Simulation summary

- Ni3Pt4 (R3), (0001) surface, no spin: r²SCAN surface energy per unit area 1.84 J/m^2
- monoclinic BaAu2Zn3 (C2/m), (001) facet: BEEF-vdW, on RPBE's structures ΔE_OH* (BEEF-vdW) -1.75 eV, ΔE_ads of Cl* (DFT, BEEF-vdW) -2.70 eV, BEEF-vdW adsorption energy difference E_ads(Cl) − E_ads(OH) -0.96 eV
- tetragonal ordered Zr0.75Ti0.25O2 (I-42m): r2SCAN+rVV10 volume per atom 11.0 Å³ per atom
- orthorhombic Ba2CaAs2 (Cmcm): r2SCAN+rVV10 volume per atom 35.1 Å³ per atom
- trigonal Bi3Te2Se (P-3m1), (0001) facet: r2SCAN+rVV10 surface energy per unit area 0.15 J/m^2
- tetragonal Ta3W2 (I4/mmm): r²SCAN magnetization M 0.00 μB/atom
- tetragonal InS (I4/mmm), nitrogen in an interstitial position (N_i): r2SCAN, against HSE06's band edges donor ionization energy 0.16 eV, acceptor level above the VBM 0.47 eV, depth of the deepest CTL from the closest band edge 0.16 eV
- monoclinic Sb2AsS2 (C2/m): HSE06 calculated smallest direct gap 0.84 eV, calculated SOC-corrected band gap 0.59 eV
- trigonal Na6Sr18InRu5O36 (P-3): r²SCAN (remark: the magnetic order is undecided) magnetization M 0.20 μB/atom
- triclinic Tl16Hg7RuTe16 (P1): HSE06 calculated band gap Eg 0.61 eV
- CsGaS2-mC16, gap: HSE06, wavelength: 589, thickness: 500: r²SCAN calculated Kane parameter Ep for the transition across the lowest direct bandgap 0.00 eV
- orthorhombic Y3NbO7 (C2221): HSE06 heat of formation -3.49 eV per atom
- tetragonal AgCuHgSnS4 (I-4): r²SCAN calculated density 5.61 g/cm³, signed distance to the hull of all other phases (positive above) 2 meV atom⁻¹, E_coh per atom 3.14 eV per atom
- cubic SiAs4Se8 (F-43m): the study of doping limits (r2SCAN+rVV10, against HSE06's band edges) n-type Fermi-level pinning position below the conduction band edge 0.361 eV, p-type doping limit relative to the valence band maximum -0.07 eV
- rhombohedral CdAlAsS (R3m): r²SCAN calculated band gap Eg 1.75 eV
- In3AsTeSe2 (Cm): r2SCAN+rVV10 magnetization M 0.00 μB/atom
- trigonal Co2AlSi2 (P-3m1), nitrogen in an interstitial position (N_i): r²SCAN binding energy (BE) of one additional N atom -0.95 eV, V(host + one N atom) − V(host) 8.2 Å³, change in total cell magnetisation on addition of one nitrogen atom 0.00 Bohr magnetons
- tetragonal Ba2V5O9 (P4/mmm), nonmagnetic calculation: r²SCAN calculated density 6.21 g/cm³, E_coh per atom 6.02 eV per atom, Fermi-level density of states 0.272 per eV per atom
- Sc5Sb4S (I4/mmm), (110) surface: r²SCAN surface energy per unit area 0.47 J/m^2
- Ca3SbN (Pm-3m): r2SCANh magnetization M 0.00 μB/atom
- monoclinic Sr8Mn2FeN8 (C2/m): r²SCAN (remark: the magnetic order is undecided) maximum local moment m_max 2.49 Bohr magnetons, spontaneous magnetization 0.00 T, magnitude of the spin polarization at the Fermi level 100 %, E(lowest non-FM order) − E(FM) -5 meV per magnetic atom
- CoSn2 (I4/mcm): r²SCAN calculated density 9.03 g/cm³, signed distance to the hull of all other phases (positive above) 116 meV atom⁻¹, E_coh per atom 3.60 eV per atom, Fermi-level density of states 0.29 per eV per atom
- triclinic ordered BeGe0.875Si0.125As0.5P1.5 (P1): r2SCANh calculated band gap Eg 1.53 eV
- trigonal Mn2Fe3Al4 (P-3m1), (10-13) facet: r²SCAN r2SCAN-calculated hydrogen adsorption energy ΔE_H -0.452 eV
- triclinic ordered Hf0.875Zr0.125O2 (P1): DD-RSH-CAM with spin-orbit coupling calculated band gap Eg 6.93 eV
- B2 YSb, (210) facet: r2SCAN+rVV10 (remark: perhaps lowered by a distortion) surface energy per unit area 0.71 J/m^2
- monoclinic K2Pt2Sn (C2/c): r2SCAN+rVV10 magnetization M 0.00 μB/atom
- SrRh3Ga2 (P6/mmm): r²SCAN magnetization M 0.00 μB/atom
- In3GaP4 (P-43m): r²SCAN hydrogenic donor ionization energy ED 8.0 meV, orbit radius of a donor electron in the hydrogenic model 72.1 Å, total (electronic + ionic) dielectric constant ε0 for screening of a point charge 12.5
- orthorhombic Mg2AgAl (Cmcm), (011) facet: r²SCAN surface energy per unit area 0.92 J/m^2
- CaHfO3 (R-3): r²SCAN bulk elastic modulus 142 GPa
- orthorhombic ZnZr6N4 (Cmcm), magnesium in an interstitial position (Mg_i): r²SCAN binding energy (BE) of one additional Mg atom -6.01 eV, voltage for inserting one magnesium atom -3.00 V, V(host + one Mg atom) − V(host) 18.3 Å³, change in total cell magnetisation on addition of one magnesium atom 0.00 Bohr magnetons